Calculated properties

Compound & Space group & Case & Functional & Remark & Result \\
\hline
triclinic AuAlSeS & P1̄, no. 2 & - & PET-OMat-S (machine-learned potential) & - & transverse wave speed c_T in a polycrystalline solid 2.147 km s⁻¹; θ_D^el 258.6 K \\
rhombohedral BeMg₄SSe₄ & R3m, no. 160 & - & PBEsol & - & calculated E_g 2.51 eV \\
cubic Mn₃Pb & Fm3̄m, no. 225 & - & PBEsol & not the ground state & largest local magnetic moment (spin contribution) 2.747 μB \\
trigonal Tb₂O₂S & P3̄m1, no. 164 & - & HSE06 & - & calculated E_g 0.00 eV \\
trigonal SnGeSiO₆ & P312, no. 149 & -4.5% (0001) biaxial strain & PBEsol & - & V/N 9.2 Å3/atom \\
orthorhombic La₂NiZn & Amm2, no. 38 & - & HSE06 & - & V/N 26.2 Å3/atom \\
tetragonal TiMoCu & P4/nmm, no. 129 & -0.75% (100) biaxial strain & PBEsol & - & V/N 14.1 Å3/atom \\
CaIrO3-type MgGeO₃ & - & +0.75% [010] uniaxial strain & PET-OMat-S (machine-learned potential) & - & strain-induced change in total energy 0.474 meV/atom; applied uniaxial stress (σ > 0 for tension) 2.162 GPa \\
rhombohedral V₃Mo₂ & R3̄m, no. 166 & - & HSE06 & - & V/N 13.9 Å3/atom \\
cubic NbRhCu₄ & F4̄3m, no. 216 & external pressure of 3 GPa & HSE12 & - & calculated E_g 0.00 eV \\
trigonal ordered In₀.₅Ga₀.₅Se & P3m1, no. 156 & external pressure of 1.5 GPa & HSE06+D3 & - & V/N 25.9 Å3/atom \\
tetragonal HfPdGa₂ & P4/mmm, no. 123 & - & HISS & without LO-TO splitting & highest-frequency Γ mode without LO–TO splitting 221 cm⁻¹ \\